Computed values

FeMnO₄Si [Pnma] was studied in DFT-r2SCAN, where its volume equals 11 A^3/atom.